DFT results

TiMnTe4 (No. 164), at 0.5 GPa by r2SCAN+rVV10 => unit-cell parameter a 3.824 Å, lattice parameter c 12.63 Å, mass per unit volume 6.369 g cm⁻³, average nearest-neighbour interatomic distance 2.727 Å, d_min(Te–first shell) 2.685 Å, longest Te–X distance (X = first-shell neighbor) 2.769 Å
Y2CoPtB (No. 123), +3% biaxial strain in the (110) plane by DFT (r2SCAN) => unit-cell parameter a 5.034 Å, lattice parameter c 3.760 Å, mass per unit volume 7.727 g cm⁻³, average nearest-neighbour interatomic distance 2.387 Å, d_min(Pt–first shell) 3.142 Å, longest Pt–X distance (X = first-shell neighbor) 3.142 Å
ZnCdSn2P3As (No. 1), +2% biaxial strain in the (001) plane by hybrid DFT (HSE06) => unit-cell parameter a 5.953 Å, b-axis lattice constant 5.974 Å, lattice parameter c 7.060 Å, mass per unit volume 4.794 g cm⁻³, average nearest-neighbour interatomic distance 2.489 Å, d_min(Cd–first shell) 2.578 Å
InGaAl3N5 (No. 160) by DFT (r2SCAN) => unit-cell parameter a 3.189 Å, lattice parameter c 39.47 Å, mass per unit volume 4.807 g cm⁻³, average nearest-neighbour interatomic distance 1.913 Å, d_min(Ga–first shell) 1.956 Å, longest Ga–X distance (X = first-shell neighbor) 1.961 Å
BaSrNb2O6 (No. 225), at 7.5 GPa by DFT (r2SCAN) => unit-cell parameter a 8.039 Å, mass per unit volume 6.478 g cm⁻³, average nearest-neighbour interatomic distance 2.176 Å, d_min(Ba–first shell) 2.842 Å, longest Ba–X distance (X = first-shell neighbor) 2.842 Å, change in cell volume -3.622 %
LaPd4Zn (No. 65), -4.5% biaxial strain in the (100) plane by DFT (r2SCAN) => unit-cell parameter a 5.865 Å, b-axis lattice constant 8.353 Å, lattice parameter c 4.265 Å, mass per unit volume 10.01 g cm⁻³, average nearest-neighbour interatomic distance 2.586 Å, d_min(Zn–first shell) 2.537 Å
strontium stannate (No. 63) by DFT (r2SCAN) => unit-cell parameter a 3.187 Å, b-axis lattice constant 10.78 Å, lattice parameter c 7.706 Å, mass per unit volume 6.381 g cm⁻³, average nearest-neighbour interatomic distance 2.169 Å, average distance from Sr to its 8 nearest neighbors 2.598 Å; vs experimental value: SrSnO3 (perovskite, Pnma): density = 6.434 g/cm³ (from unit-cell volume)
SrMgZn2F8 (No. 65) by hybrid DFT (HSE06) => unit-cell parameter a 6.738 Å, b-axis lattice constant 7.072 Å, lattice parameter c 6.664 Å, mass per unit volume 4.128 g cm⁻³, average nearest-neighbour interatomic distance 2.060 Å, average distance from F to its 2 nearest neighbors 2.055 Å
tantalum disulfide (No. 166), -2.4% biaxial strain in the (0001) plane by r2SCAN+D3(BJ) => unit-cell parameter a 3.281 Å, lattice parameter c 18.30 Å, mass per unit volume 7.156 g cm⁻³, average nearest-neighbour interatomic distance 2.450 Å, d_min(S–first shell) 2.450 Å, longest S–X distance (X = first-shell neighbor) 2.450 Å; vs experimental value: unstrained TaS2 (phase not stated): density = 6.86 g/cm³
CsRbThPbS4 (No. 10) by hybrid DFT (HSE06) => unit-cell parameter a 7.492 Å, b-axis lattice constant 4.272 Å, lattice parameter c 8.153 Å, mass per unit volume 5.226 g cm⁻³, average nearest-neighbour interatomic distance 2.977 Å, lattice angle β of the conventional cell 106.9 degrees
PtCuGa4 (No. 123) by DFT (r2SCAN) => unit-cell parameter a 4.148 Å, lattice parameter c 5.810 Å, mass per unit volume 8.929 g cm⁻³, average nearest-neighbour interatomic distance 2.510 Å
CsRbLiRhBr6 (P3m1), -1.5% biaxial strain in the (11-20) plane by DFT (r2SCAN) => unit-cell parameter a 7.408 Å, lattice parameter c 6.337 Å, mass per unit volume 4.405 g cm⁻³, average nearest-neighbour interatomic distance 2.750 Å, d_min(Li–first shell) 2.661 Å, longest Li–X distance (X = first-shell neighbor) 2.684 Å